Simulation summary

Within r2SCAN+rVV10 with the gap of HSE06, with independent particles, CdAg2GeTe4 (space group I-4) is found to have a largest principal static electronic refractive index n(0) of 3.25 and a WDD single-effective-oscillator energy E_o of 2.4 eV.